{"formula": "tetragonal La5Ag4Al", "sg": "P4/mmm, #123", "xc": "r²SCAN+D4", "average DOS within approximately ±0.4 eV of the Fermi level [states/eV per atom]": 0.918}
{"formula": "orthorhombic CdHgOSe(100) slab", "sg": "Pca2_1, #29", "case": "16.7 Å thick film", "xc": "PBEsol", "CBM depth below vacuum [eV]": 5.22}